TlIn2Cl3 (space group Cmcm) by vdW-DF-cx → ρ_calc 5.25 g/cm^3
CaMgSn2O6 (space group R-3) by r2SCAN → ρ_calc 5.36 g/cm^3, energy relative to competing phases 25 meV/atom, atomisation energy per atom 5.10 eV atom⁻¹
MgNi2Zn (space group I4/mmm) by r2SCAN → ρ_calc 6.93 g/cm^3, atomisation energy per atom 3.30 eV atom⁻¹, total density of states (TDOS) at E_F 0.27 per eV per atom
KNaSe (space group P4/nmm) by r2SCAN+rVV10 → ρ_calc 2.76 g/cm^3, energy relative to competing phases 11 meV/atom, atomisation energy per atom 2.89 eV atom⁻¹
Na2CdBi (space group Fm-3m) by r2SCAN → ρ_calc 5.79 g/cm^3, energy relative to competing phases 133 meV/atom, atomisation energy per atom 1.63 eV atom⁻¹, total density of states (TDOS) at E_F 0.38 per eV per atom
AuSiP (space group P63mc) by r2SCAN+rVV10 → ρ_calc 7.07 g/cm^3, energy relative to competing phases -89 meV/atom, atomisation energy per atom 4.26 eV atom⁻¹
LiNbPtZn (space group F-43m) by PBE → ρ_calc 10.09 g/cm^3, energy relative to competing phases 27 meV/atom, atomisation energy per atom 4.27 eV atom⁻¹
calcium chloride (space group P4/nmm), spin polarization neglected by r2SCAN+rVV10 → ρ_calc 2.59 g/cm^3, atomisation energy per atom 4.32 eV atom⁻¹ [expt.: CaCl2 (Pnnm): density 2.1 g/cm³ (298 K), cohesive energy 296.2 kcal/mol (298 K)]
InTaS2 (space group P-6m2) by r2SCAN → ρ_calc 7.14 g/cm^3, energy relative to competing phases -36 meV/atom, atomisation energy per atom 5.07 eV atom⁻¹, total density of states (TDOS) at E_F 0.34 per eV per atom
1T-zirconium(IV) sulfide by r2SCAN+rVV10 → ρ_calc 3.76 g/cm^3, energy relative to competing phases -55 meV/atom, atomisation energy per atom 5.82 eV atom⁻¹ [expt.: density 3.82 g/cm³ (hexagonal, theoretical density), cohesive energy 5.98 eV per atom (heats of formation)]
Nb3B4 (space group Immm) by r2SCAN → ρ_calc 7.30 g/cm^3, energy relative to competing phases -6 meV/atom, atomisation energy per atom 7.13 eV atom⁻¹, total density of states (TDOS) at E_F 0.28 per eV per atom [expt.: density 7.3 g/cm³]
CuMg2TaO5 (space group P1) by r2SCAN → ρ_calc 6.07 g/cm^3, atomisation energy per atom 5.87 eV atom⁻¹
LuCrSeS (space group R3m) by r2SCAN → ρ_calc 5.19 g/cm^3, atomisation energy per atom 4.60 eV atom⁻¹
LiMo2B6 (space group P6/mmm) by r2SCAN → ρ_calc 5.78 g/cm^3, energy relative to competing phases 22 meV/atom, atomisation energy per atom 5.94 eV atom⁻¹, total density of states (TDOS) at E_F 0.23 per eV per atom
K2GeP2 (space group Ibam) by r2SCAN+rVV10 → ρ_calc 2.54 g/cm^3, energy relative to competing phases -27 meV/atom, atomisation energy per atom 3.09 eV atom⁻¹
SrTa2O2Cl8 (space group P4/nnc) by r2SCAN+rVV10 → ρ_calc 3.86 g/cm^3, energy relative to competing phases 43 meV/atom, atomisation energy per atom 4.91 eV atom⁻¹